Relaxed structures from a DFT study of the reaction chd* → cyclo[CH2CHCHCHCHCH]* + H* on Ir(111) precovered with 5.8 CO per nm²

They can include metastable forms and reference structures, such as a clean host or a free molecule. Learned potentials proposed many of the starting structures, and made any amorphous part.

A slab (C6Ir96O6), relaxed in rev-vdW-DF2 with the first 64 atoms held:
108
Lattice="10.9144 0 0 -5.4572 9.4522 0 0 0 27.5" pbc="T T F"
Ir 1.364 0.788 6
Ir 4.093 0.788 6
Ir 6.822 0.788 6
Ir 9.55 0.788 6
Ir 0 3.151 6
Ir 2.729 3.151 6
Ir 5.457 3.151 6
Ir 8.186 3.151 6
Ir -1.364 5.514 6
Ir 1.364 5.514 6
Ir 4.093 5.514 6
Ir 6.822 5.514 6
Ir -2.729 7.877 6
Ir 0 7.877 6
Ir 2.729 7.877 6
Ir 5.457 7.877 6
Ir 0 0 8.228
Ir 2.729 0 8.228
Ir 5.457 0 8.228
Ir 8.186 0 8.228
Ir -1.364 2.363 8.228
Ir 1.364 2.363 8.228
Ir 4.093 2.363 8.228
Ir 6.822 2.363 8.228
Ir -2.729 4.726 8.228
Ir 0 4.726 8.228
Ir 2.729 4.726 8.228
Ir 5.457 4.726 8.228
Ir -4.093 7.089 8.228
Ir -1.364 7.089 8.228
Ir 1.364 7.089 8.228
Ir 4.093 7.089 8.228
Ir 0 1.575 10.456
Ir 2.729 1.575 10.456
Ir 5.457 1.575 10.456
Ir 8.186 1.575 10.456
Ir -1.364 3.938 10.456
Ir 1.364 3.938 10.456
Ir 4.093 3.938 10.456
Ir 6.822 3.938 10.456
Ir -2.729 6.301 10.456
Ir 0 6.301 10.456
Ir 2.729 6.301 10.456
Ir 5.457 6.301 10.456
Ir -4.093 8.665 10.456
Ir -1.364 8.665 10.456
Ir 1.364 8.665 10.456
Ir 4.093 8.665 10.456
Ir 1.364 0.788 12.684
Ir 4.093 0.788 12.684
Ir 6.822 0.788 12.684
Ir 9.55 0.788 12.684
Ir 0 3.151 12.684
Ir 2.729 3.151 12.684
Ir 5.457 3.151 12.684
Ir 8.186 3.151 12.684
Ir -1.364 5.514 12.684
Ir 1.364 5.514 12.684
Ir 4.093 5.514 12.684
Ir 6.822 5.514 12.684
Ir -2.729 7.877 12.684
Ir 0 7.877 12.684
Ir 2.729 7.877 12.684
Ir 5.457 7.877 12.684
Ir 0.011 0.011 14.902
Ir 2.741 0.014 14.921
Ir 4.074 2.35 14.901
Ir 6.817 2.345 14.885
Ir -1.34 2.352 14.897
Ir -2.714 4.723 14.882
Ir 0.02 4.726 14.898
Ir 2.717 4.721 14.923
Ir 5.44 4.719 14.879
Ir -4.088 7.105 14.881
Ir -1.343 7.099 14.896
Ir 1.379 7.095 14.935
Ir 4.079 7.085 14.892
Ir -0.012 9.435 14.923
Ir 2.726 9.437 14.892
Ir 1.365 2.36 14.956
Ir 8.173 1.6 17.042
Ir -2.742 6.269 17.048
Ir 4.123 8.648 17.039
Ir 5.492 1.607 17.055
Ir 4.155 3.934 17.053
Ir 6.835 3.941 17.062
Ir -1.402 3.951 17.056
Ir -0.013 6.288 17.055
Ir 5.506 6.283 17.055
Ir -4.101 8.62 17.054
Ir -0.04 1.54 17.291
Ir 2.768 1.579 17.273
Ir 1.335 3.965 17.261
Ir 2.791 6.301 17.292
Ir -1.375 8.612 17.292
Ir 1.398 8.693 17.298
C -0.243 1.327 19.117
C 2.932 1.676 19.112
C 1.093 4.107 19.092
C 3.104 6.309 19.113
C -1.491 8.314 19.113
C 1.499 8.935 19.126
O 0.924 4.199 20.232
O 3.315 6.321 20.25
O -1.563 8.109 20.249
O -0.373 1.181 20.256
O 3.034 1.746 20.261
O 1.568 9.095 20.269
